Simulation summary

HSE06 predicts that LuTaO4 in P2/c has a calculated minimum direct band gap of 6.16 eV, a calculated fundamental gap including spin–orbit effects of 6.02 eV, a density of 9.39 g/cm3 and an energy relative to competing phases of -60 meV atom⁻¹. In the lab, LuTaO4 (phase not stated) shows a density of 9.75 g/cm³. r2SCAN+rVV10 predicts that TaI4 in C2/m has a maximum directional lattice thermal conductivity at room temperature from the Boltzmann transport equation with r2SCAN of 3.39 W/(m·K). r²SCAN predicts that Sc2ZnN in Cmcm has a cell volume per atom of 15.1 A^3/atom. r2SCAN+rVV10 predicts that K2Sn2S3 in I213 has a net magnetic moment μ of 0.00 μB/atom. r²SCAN predicts that MgBe2Se3 in Cmc21 has a cell volume per atom of 19.9 A^3/atom. r2SCAN+rVV10 gives Ga2AlAs3 in I-4m2 a density of 4.80 g/cm3, an energy relative to competing phases of 3 meV atom⁻¹ and an atomization energy per atom of 3.66 eV atom⁻¹. r²SCAN gives Sc2OSe2 in Pnma (temperature: 300) a maximum directional lattice thermal conductivity at room temperature from the Boltzmann transport equation with r2SCAN of 6.20 W/(m·K), a mean κ_lat at room temperature with no phonon–isotope scattering (r2SCAN phonon BTE) of 3.63 W/(m·K), a four-phonon scattering fraction for heat-carrying modes at room temperature from the Boltzmann transport equation with r2SCAN of 6.5 %, a Λ50 at room temperature (phonon BTE, r2SCAN) of 15.4 nm, an a-axis lattice thermal conductivity at room temperature (r2SCAN, phonon BTE) of 1.85 W/(m·K) and a κ_lat,b (300 K, BTE, r2SCAN) of 6.20 W/(m·K). r²SCAN predicts that SrCo2Ga3 in P6/mmm has a maximum on-site magnetic moment of 1.40 Bohr magnetons, a magnetisation μ0M of 0.00 T, a magnitude of the spin polarization at the Fermi level of 0.00 % and an energy change from FM to the most stable non-FM ordering of -77 meV per magnetic atom. HSE06 with spin-orbit coupling where it matters, at 300 K predicts that kawazulite (Bi2Te2Se) has a conduction-band DOS effective mass from HSE06 of 0.49 m_0. r2SCAN+U predicts that ScV2O6 in Cm has a mean free path at which the normalized cumulative κph reaches 0.5 at room temperature in r²SCAN+U BTE calculations of 7.1 nm and a relative weight of four-phonon processes in the scattering of heat-conducting phonons at room temperature (r2SCAN+U Boltzmann transport) of 12.0 %. r²SCAN gives wolframite InTaO4 a density of 8.23 g/cm3, an energy relative to competing phases of -58 meV atom⁻¹ and an atomization energy per atom of 6.25 eV atom⁻¹. GGA-PBEsol gives Fe4CoSiB2 in I4/mcm a mean current spin polarization ⟨P⟩ (e-ph scattering only) of 20 %, a phonon-limited current spin polarization P, maximized over direction of 46 %, an absolute value of the average spin polarisation of the phonon-limited current of 20 % and a ρph(300 K) along the most conductive axis of 68.20 μΩ-cm. HSE06 gives olivine-type Cd2GeO4 in Pnma a calculated minimum direct band gap of 2.80 eV and a calculated fundamental gap including spin–orbit effects of 2.79 eV. In the lab, it shows a band gap of 3.15 eV (indirect). r²SCAN predicts that a (11-20) slab of Sr6CdHf(BO3)6 in R-3 has a surface energy of 0.93 J m⁻². GGA-PBEsol predicts that In in I4/mmm has a net magnetic moment μ of 0.00 μB/atom. AMSET, without screening, in r2SCAN with spin-orbit coupling gives Bi2OSe2 in P4/nmm (temperature: 600, carriers: holes, doping: 19) a hole mobility at 600 K (AMSET) of 46 cm2/V·s, an AMSET-predicted Seebeck coefficient α at nh = 10¹⁹ cm⁻³ and T = 600 K of 254 μV K⁻¹ and a (S²σ)_max for hole doping (AMSET, T = 600 K) of 14.2 μW/(cm K²). HSE06 predicts that Ag2SiSe3 in Cmc2_1 has a calculated energy band gap of 1.52 eV. r²SCAN predicts that LaAgO3 in Pnma has a net magnetic moment μ of 0.00 μB/atom. r2SCAN+rVV10 gives LaSnGe in Cmcm a cell volume per atom of 27.1 A^3/atom. G₀W₀@r2SCAN gives Hf3BeN in Cmcm a G0W0 electron lifetime at 2 eV of 5.0 fs, a G0W0 electron inelastic mean free path at 2 eV of 1.9 nm, a G0W0 electron inelastic mean free path at 5 eV of 0.6 nm, a G0W0 hole lifetime at 2 eV of 2.8 fs and a hot-hole inelastic mean free path λh at 2 eV from one-shot GW of 0.8 nm. r²SCAN gives La3Pd4Zn7 in Immm a shear modulus of 21 GPa and an elastic modulus (E) of 59 GPa. r2SCAN, intrinsic part, bands filled at 300 K gives LaHg3 in P6_3/mmc a r2SCAN spin Hall conductivity with spin polarization parallel to the spin current of 2 ħ/e S/cm and an intrinsic spin Hall conductivity calculated with r²SCAN of 697 ħ/e S/cm. r²SCAN predicts that Zr3ZnO in Cmcm has an electron-phonon resistivity at 300 K of 55.0 μΩ-cm. r2SCAN+U predicts that Mg8V5O16 in P1 has a shear modulus of 87 GPa and an elastic modulus (E) of 221 GPa.